DFT results

According to r²SCAN, the complex formed by a carbon substitutional on oxygen and a carbon substitutional on silicon in α-quartz SiO2 (space group P3221, #154) (charge +2, C1 symmetry, atom: one of the defect's two C, with 2 O and 1 C as neighbours) has an on-site force constant (stiffest axis, with all other atoms held) of 80.7 eV/Å², an on-site force constant (middle axis, with all other atoms held) of 59.9 eV/Å² and an on-site force constant (softest axis, with all other atoms held) of 21.3 eV/Å². At the r²SCAN level, the complex formed by a carbon substitutional and a nitrogen interstitial in diamond cubic Si (charge +1, Cs symmetry, atom: the defect's N, with 3 Si as neighbours) shows an on-site force constant (stiffest axis, with all other atoms held) of 30.5 eV/Å², an on-site force constant (middle axis, with all other atoms held) of 23.7 eV/Å² and an on-site force constant (softest axis, with all other atoms held) of 4.23 eV/Å². At the r²SCAN level, the complex formed by a nitrogen interstitial and a nitrogen interstitial in monoclinic HfO2 (space group P21/c, #14) (charge -1, Ci symmetry, atom: one of the defect's two N, with 1 N and 3 Hf as neighbours) shows an on-site force constant (stiffest axis, with all other atoms held) of 109.9 eV/Å², an on-site force constant (middle axis, with all other atoms held) of 16.4 eV/Å² and an on-site force constant (softest axis, with all other atoms held) of 7.81 eV/Å². According to r²SCAN, N on C's site next to N on C's site in 4H-SiC (space group P63mc) (4H polytype, charge 0, Cs symmetry, atom: the defect's N with the shorter distance to its nearest Si, with 3 Si as neighbours) has an on-site force constant (stiffest axis, with all other atoms held) of 26.9 eV/Å², an on-site force constant (middle axis, with all other atoms held) of 25.3 eV/Å² and an on-site force constant (softest axis, with all other atoms held) of 9.79 eV/Å².